[PBE0-D3(BJ)/SMD//B3LYP-D4] the aqueous cleavage of the Si-N bond of SiF3-NHSiH3 (a cluster model of silicon nitride) by water (helped by F⁻), 3 further explicit waters, etchant at 1 mol/L, associative path (remark: this method missed its lab check): Gibbs energy of the reactant complex relative to the separated reactants (25 °C) = 16.0 kJ/mol, Gibbs energy of the first transition state relative to the separated reactants (Si-F forms, 25 °C) = 24.7 kJ/mol, Gibbs energy of the first intermediate relative to the separated reactants (adduct, 25 °C) = -29.3 kJ/mol, Gibbs energy of the second transition state relative to the separated reactants (Si-O forms, 25 °C) = 7.5 kJ/mol, Gibbs energy of the second intermediate relative to the separated reactants (adduct, 25 °C) = 1.8 kJ/mol, Gibbs energy of the third transition state relative to the separated reactants (2 H transfers, 25 °C) = 8.9 kJ/mol
[r2SCAN-D4/SMD//B3LYP-D4] the aqueous cleavage of the Si-O bond of Si(OSiH3)(OH)F-OSiH3 (a cluster model of SiO2) by OH⁻, 3 further explicit waters, etchant at 1 mol/L, associative path (remark: this method missed its lab check): Gibbs energy of the reactant complex relative to the separated reactants (25 °C) = -29.7 kJ/mol, Gibbs energy of the first transition state relative to the separated reactants (Si-O forms, 25 °C) = 23.7 kJ/mol, Gibbs energy of the intermediate relative to the separated reactants (adduct, 25 °C) = -26.3 kJ/mol, Gibbs energy of the second transition state relative to the separated reactants (Si-O breaks, 25 °C) = 5.1 kJ/mol, Gibbs energy of the product complex relative to the separated reactants (25 °C) = -28.1 kJ/mol
[ωB97M-V/C-PCM//B3LYP-D4] aqueous cleavage of the Si-O bond of Si(OSi(OH)3)(OH)2-OSi(OH)3 (a cluster model of SiO2) by OH⁻, 3 extra explicit H2O, [etchant] = 1 M, associative pathway (remark: this method missed its lab check): Gibbs energy of the reactant complex relative to the separated reactants (25 °C) = -48.2 kJ/mol, Gibbs energy of the first transition state relative to the separated reactants (Si-O forms and H transfer, 25 °C) = 1.2 kJ/mol, Gibbs energy of the intermediate relative to the separated reactants (adduct, 25 °C) = -16.1 kJ/mol, Gibbs energy of the second transition state relative to the separated reactants (Si-O breaks, 25 °C) = -1.1 kJ/mol, Gibbs energy of the product complex relative to the separated reactants (25 °C) = -32.1 kJ/mol
[ωB97M-V/SMD//B3LYP-D4] HF-facilitated reaction of water with Si(OH)2F-F that breaks the Si–F bond in aqueous solution, 3 extra explicit H2O, [etchant] = 1 M, associative pathway (remark: this method missed its lab check): Gibbs energy of the reactant complex relative to the separated reactants (25 °C) = 15.3 kJ/mol, Gibbs energy of the first transition state relative to the separated reactants (Si-O forms and H transfer, 25 °C) = 32.9 kJ/mol, Gibbs energy of the intermediate relative to the separated reactants (adduct, 25 °C) = 25.0 kJ/mol, Gibbs energy of the second transition state relative to the separated reactants (Si-F breaks and 4 H transfers, 25 °C) = 57.2 kJ/mol, Gibbs energy of the product complex relative to the separated reactants (25 °C) = 38.2 kJ/mol